{"compound": "CNMe adsorbed on α-cristobalite SiO2(101) with 4.9 single silanols per nm²", "system": "coverage 0.61 per nm², intact", "method": "r²SCAN+rVV10", "surface preparation energy (distortion to the adsorption geometry) [eV]": 0.17, "distortion energy of the adsorbate, E_dist,ads [eV]": 0.00, "interaction term of the adsorption energy, with adsorbate and surface in their deformed geometries [eV]": -0.85, "nonlocal dispersion contribution to the adsorption energy [eV]": -0.17, "zero-point vibrational energy difference upon adsorption [eV]": 0.04, "ω_max of the adsorbate (harmonic) [cm⁻¹]": 3133}